Within TASK, oxygen-vacancy–chlorine complex near the interface of an amorphous SiO₂ film on amorphous InGaZnO₄ (0.8 Å into the amorphous InGaZnO4 from interface 1) (remark: one site in one model; one charge is only metastable; the glass itself may hold the carrier; the same calculation in HSE06 missed its lab check) is found to have a transition level above valence band of amorphous InGaZnO4 (+3/+2) of -0.86 eV and a transition level above valence band of amorphous InGaZnO4 (+2/+1) of -0.47 eV.
Within r²SCAN, oxygen-vacancy–hydrogen complex near the interface of an amorphous Al₂O₃ film on amorphous InGaZnO₄ (2.4 Å into the amorphous InGaZnO4 from interface 1) (remark: one site in one model; one charge is only metastable; the glass itself may hold the carrier; the passivant doesn't stay bonded at the defect; its depth differs with its charge; the same calculation in HSE06 missed its lab check) is found to have a transition level above valence band of amorphous InGaZnO4 (+2/+1) of -0.19 eV.